First-principles data

DFT (PBE) run on monoclinic Sb₂SeTe₂ in No. 6 finished: a-axis length = 7.355 angstrom, length of lattice vector b = 4.246 angstrom, lattice constant c = 10.72 angstrom, crystallographic density Dx = 5.880 g/cm^3, ⟨dNN⟩ = 2.949 angstrom, ∠(a, c) of the conventional cell = 103.1 °
revPBE run on TiNbSiGe in Cm (remark: doubtful: it includes the strain energy of another functional's geometry) finished: ΔHf = -0.39 eV per atom
DFT (PBEsol) run on orthorhombic MnFe₂Co in No. 74 finished: crystallographic density Dx = 8.511 g/cm^3, ⟨dNN⟩ = 2.427 angstrom, a-axis length = 5.571 angstrom, length of lattice vector b = 5.617 angstrom, lattice constant c = 5.626 angstrom, avg. distance from Fe to its 8 NNs = 2.427 angstrom
DFT-LDA run on Pb4S3Se in R-3m, neutral Se vacancy, 32-atom cell (remark: doubtful) finished: total magnetization of the cell = 0.005 μB
r2SCAN meta-GGA run on trigonal Y₂CH₂ in No. 164, (112̄0) face, 3.6 Å thin film (remark: doubtful: it includes the strain energy of another functional's geometry) finished: γ_surf = 1.32 J m-2
WC run on orthorhombic ordered InSe₀.₅S₀.₅ in No. 31, neutral selenium-on-indium antisite (SeIn) (next to 1 In and 3 S), 32-atom host supercell (remark: doubtful) finished: computed widest gap in the density of states around EF = 0.228 eV, computed energy gap between occupied and unoccupied states = 0.000 eV
PET-OMAD-S (machine-learned potential) run on rhombohedral TaSiC₂ in No. 160, neutral silicon-on-tantalum antisite (SiTa), 28-atom cell, μi = μi(pure element) finished: formation energy = -0.01 eV
DFT (PBE) run on tetragonal In in No. 139 (remark: doubtful: the k-mesh, or the interpolation on it, may be too coarse) finished: a-axis length = 3.472 angstrom, lattice constant c = 4.561 angstrom, ⟨dNN⟩ = 3.351 angstrom [observed: a = 3.25, c = 4.95 Å (tetragonal)]